optB86b-vdW predicts that Ge3Nb2Si3Ti in C2 (remark: doubtful: it includes the strain energy of another functional's geometry) has a formation energy of -0.46 eV per atom.

r2SCAN+D3(BJ) predicts that AgS8V4 in I-4m2 has a formation energy of -0.94 eV per atom.

DFT (PBEsol) predicts that Ca7Ni4Sr in P1 has a formation energy of -0.09 eV per atom.

AM05 gives Al4Cr3 in I4/mmm (remark: doubtful: it includes the strain energy of another functional's geometry) a formation energy of -0.07 eV per atom.

vdW-DF-cx predicts that Hf2In2TiZr3 in Fmmm (remark: doubtful: it includes the strain energy of another functional's geometry) has a formation energy of -0.19 eV per atom.

DFT-LDA predicts that In2Pt2Sr in P21/m (remark: doubtful: it includes the strain energy of another functional's geometry) has a formation energy of -0.69 eV per atom.

PET-OMAD-S (machine-learned potential) predicts that GeHg2S2Si in Pc has a formation energy of -0.15 eV per atom.

DFT (PBEsol) gives NbNiPZr in P21/m a formation energy of -0.94 eV per atom.